Computed values

monoclinic zirconium(IV) oxide (P21/c), O vacancy adjacent to a Sr-on-Zr substitution, charge 0, on the O site with 3 Zr at 2.05 to 2.16 Å, atom: Zr with 6 O at 2.04 to 2.16 Å, 2.3 Å from the defect by r2SCAN => ground-state Bader charge of Zr 2.61 e, change in Zr Bader charge relative to the perfect crystal -0.05 e